Calculated properties

| formula | symmetry | theory | remark | result |
|---|---|---|---|---|
| rhombohedral Eu2YTaO6 | No. 148 | DFT (r2SCAN) | the magnetic order is undecided | largest atomic moment 6.70 μB; magnetisation 0.00 T; lead of parallel spins over the best other order 0.0 meV per magnetic atom |
| monoclinic Sr2NiTaO6 | No. 15 | r²SCAN+U | the magnetic order is undecided | net moment 0.00 μB/atom |
| Pd6Ga2Ge | P-62m | DFT (PBE) | - | theoretical band gap 0.00 eV |
| KNaV2O6 | C2/c | r²SCAN+U | - | energy of formation -2.38 eV/atom |